First-principles data

r²SCAN+rVV10 predicts that CsRbNi9In11 (R3m) has a formation energy of -0.21 eV atom⁻¹.
r²SCAN+rVV10 predicts that LiTl5Ag4S10 (I-4) has a formation energy of -0.31 eV atom⁻¹.
r²SCAN predicts that RbRuF4 (Amm2) has a formation energy of -2.29 eV atom⁻¹.
r²SCAN gives TiTa4N5 (R-3m) a formation energy of -1.42 eV atom⁻¹.
r²SCAN gives Ba3B2N4 (barium nitridoborate) (Pm-3m) a formation energy of -1.22 eV atom⁻¹.
r²SCAN+rVV10 gives SbSiSe (Pnna) a formation energy of -0.21 eV atom⁻¹.
r²SCAN gives KFe12Sn3Sb3 (P-62m) a formation energy of 0.05 eV atom⁻¹.
r²SCAN+rVV10 predicts that CrSiTeO8 (P21/c) has a formation energy of -1.77 eV atom⁻¹.